Calculated properties

Task: estimate the r²SCAN+rVV10 result for SnGeSeTe [#6].
Answer: hole effective mass (harmonic mean over directions) 0.244 m_0

Task: estimate the DFT (PBEsol) result for Rb4ZrTiSb4 [I222] (remark: doubtful: the gap is so narrow that the bands may be inverted).
Answer: hole effective mass (harmonic mean over directions) 0.371 m_0

Q: What does TASK give for Sr4Si3GeF4 [#6]?
A: The hole effective mass (harmonic mean over directions) is 1.528 m_0.

Q: What does revTPSS give for TiMg2SiN4 [#31]?
A: The hole effective mass (harmonic mean over directions) is 1.310 m_0.

Q: What does DFT (PBEsol) give for AgCuAl2Te4 [I-42m]?
A: The hole effective mass (harmonic mean over directions) is 0.204 m_0, the polycrystalline shear modulus in the Voigt-Reuss-Hill approximation is 20.55 GPa, the Hill Young's modulus EH is 54.73 GPa, the elastic stiffness constant C11 is 71.45 GPa, the elastic stiffness constant C12 is 46.54 GPa and the elastic stiffness constant C13 is 45.07 GPa.

Q: What does r2SCAN meta-GGA give for CsBrF2 [P63/mmc] (remark: doubtful)?
A: The hole effective mass (harmonic mean over directions) is 3.538 m_0.

Q: What does EV93 give for a freestanding sheet of AsSeCl [#12] (1 layer)?
A: The hole effective mass (harmonic mean over directions) is 0.833 m_0.

Q: What does r2SCAN meta-GGA give for Mg2Sr3BaS4Br4 [#38] (remark: doubtful)?
A: The hole effective mass (harmonic mean over directions) is 0.770 m_0.